First-principles data

With hybrid DFT (HSE06), we obtain for Sb substituting for Ru in B2 RuAl in Pm-3m (1 in 16) (remark: doubtful: it includes the strain energy of another functional's geometry) an energy of substitution of 0.45 eV.

With hybrid DFT (HSE06), we obtain for C substituting for O in Ba2BiTaO6 in R-3 (1 in 18) an energy of substitution of 7.76 eV.

Calculations on Se substituting for N (site 1 of 7) in ZrTi5NbN7 in Cm (1 in 21) with SG4 (remark: doubtful: it includes the strain energy of another functional's geometry) yield an energy of substitution of 4.16 eV.

Calculations on the point defect Ir_Ru in TaRuRh2 in P4/mmm, no. 123 (1 in 8) with mBEEF (remark: doubtful: it includes the strain energy of another functional's geometry) yield an energy of substitution of -0.70 eV.

With vdW-DF3-opt2, we obtain for Zn substituting for Al (site 1 of 2) in GaAl3P4 in Pmm2 (1 in 12) (remark: doubtful: it includes the strain energy of another functional's geometry) an energy of substitution of 1.55 eV.

With hybrid DFT (HSE06), we obtain for Sn substituting for Ge in CaGeO3 perovskite in Pnma (1 in 8) an energy of substitution of 0.38 eV.

Calculations on the point defect Hf_La in orthorhombic lanthanum tantalate (1 in 4) with LAK (remark: doubtful: it includes the strain energy of another functional's geometry) yield an energy of substitution of 2.00 eV.

With PET-OMAD-S (machine-learned potential), we obtain for the point defect K_Sr in SrCa2Ga2 in P4/mbm, no. 127 (1 in 6) an energy of substitution of 0.80 eV.

With MACE-MPA-0 (machine-learned potential), we obtain for Si substituting for Ga in Mg2PtGaO6 in R3 (1 in 4) an energy of substitution of -2.86 eV.

With DFT (PBEsol), we obtain for the point defect Ba_Sr in SrIrIn2 in Cmcm, no. 63 (1 in 8) an energy of substitution of 0.15 eV.

With DFT (PBEsol), we obtain for the point defect Sb_Nb in Z phase (NbCrN) (1 in 8) an energy of substitution of 5.43 eV.

With hybrid DFT (HSE06), we obtain for O substituting for N in Ti4InBiN2 in P-6m2 (1 in 8) an energy of substitution of -0.88 eV.

Calculations on Bi substituting for Se (site 5 of 6) in W2Se3Te in P1 (1 in 12) with PET-OMat-S+D3(BJ) (machine-learned potential) yield an energy of substitution of 1.97 eV.

Calculations on the point defect C_N (3-fold site) in BaN3Cl in P21/m, no. 11 (1 in 18) with MACE-MPA-0 (machine-learned potential) yield an energy of substitution of 1.93 eV.

With PET-MAD-S 1.6+D3(BJ) (machine-learned potential), we obtain for the point defect P_Sb in Bi3SbS2Te4 in Pm, no. 6 (1 in 4) an energy of substitution of 0.76 eV.

With PET-MAD-S 1.6 (machine-learned potential), we obtain for the point defect Sn_Sb in Ba2Au4Ga3Sb in P-4m2, no. 115 (1 in 4) an energy of substitution of 0.09 eV.

Calculations on C substituting for N (next to 2 Nb and 3 Ta) in TaNbN2 in P321 (1 in 18) with hybrid DFT (HSE06) (remark: doubtful: it includes the strain energy of another functional's geometry) yield an energy of substitution of 1.36 eV.

Calculations on Ti substituting for V (site 2 of 2) in Sc3VO6 in R-3 (1 in 4) with WC (remark: doubtful: it includes the strain energy of another functional's geometry) yield an energy of substitution of -1.91 eV.

With r2SCAN+rVV10+SOC, we obtain for the point defect Hf_Ta (14-fold site) in Ta5Al3 in Fmmm, no. 69 (1 in 20) (remark: doubtful: it includes the strain energy of another functional's geometry) an energy of substitution of 0.27 eV.

With DFT (LDA), we obtain for Al substituting for Sn (site 1 of 2) in Zr2TiSn2Se10 in P3m1 (1 in 6) (remark: doubtful: it includes the strain energy of another functional's geometry) an energy of substitution of -0.92 eV.

Calculations on N substituting for O (6-fold site) in La2O3 in C2/m (under -1% of biaxial strain in the (11-20) plane, 1 in 18) with vdW-DF-C09 (remark: doubtful: it includes the strain energy of another functional's geometry) yield an energy of substitution of 5.11 eV.

With r2SCAN+rVV10, we obtain for Au substituting for Hf in cotunnite HfO2 in Pnma (1 in 8) an energy of substitution of 13.15 eV.

Calculations on the point defect Fe_Si in monoclinic lanthanum oxyorthosilicate (1 in 4) with DFT (r2SCAN) yield an energy of substitution of 5.70 eV.

With r2SCAN+rVV10, we obtain for the point defect Al_Ni in monoclinic nickel tungstate (1 in 4) (remark: not the ground state; doubtful: it includes the strain energy of another functional's geometry) an energy of substitution of -3.80 eV.

Calculations on Sc substituting for Hf in Sr2HfSnO6 in P21/c (1 in 4) with MACE-MPA-0 (machine-learned potential) yield an energy of substitution of 1.92 eV.

Calculations on Mn substituting for Fe in NaLa2FeO6 in R-3 (1 in 4) with hybrid DFT (HSE06) (remark: doubtful: the cell isn't fully relaxed) yield an energy of substitution of 0.07 eV.

Calculations on the point defect Sn_Sb in FrNa2SbS4 in I-42m, no. 121 (1 in 4) with DFT (LDA) (remark: doubtful: it includes the strain energy of another functional's geometry) yield an energy of substitution of 0.53 eV.

With BEEF-vdW, we obtain for the point defect F_H in LiNiH3 in Pm-3m, no. 221 (1 in 24) an energy of substitution of -2.54 eV.

With vdW-DF3-opt1, we obtain for the point defect Mg_Cu in CaLaCuSe2Te in Cmcm, no. 63 (1 in 6) an energy of substitution of -0.29 eV.

With SOGGA, we obtain for In substituting for Ge (9-fold site) in LaNi6Ge4 in P-6m2 (1 in 12) an energy of substitution of 1.36 eV.

Calculations on Zr substituting for La (9-fold site) in La4NiGa3 in Pmm2 (1 in 16) with SevenNet-0 (machine-learned potential) (remark: doubtful: it relaxed to a cell whose proportions differ from the given one's by over 8%) yield an energy of substitution of 0.49 eV.

With TM, we obtain for the point defect Hf_Mo (site 3 of 4) in W2Mo7Pt3 in Pm, no. 6 (1 in 14) (remark: doubtful: it includes the strain energy of another functional's geometry) an energy of substitution of -0.45 eV.